EAM (force field) run on Fe3Ni4Pt (No. 12), (010) plane strained biaxially by -3% finished: volume = 11.1 Å³/atom
rev-vdW-DF2 run on NSe2 (No. 204) finished: volume = 22.7 Å³/atom
MACE-MPA-0 (machine-learned potential) run on Nb2O12Y5 (No. 12), (001) plane strained biaxially by +1% finished: volume = 13.9 Å³/atom
SevenNet-l3i5+D3(BJ) (machine-learned potential) run on ordered Na0.5Li0.5TaO3 (No. 146), ordering with R3 symmetry, 50% of pairs unlike finished: volume = 12.1 Å³/atom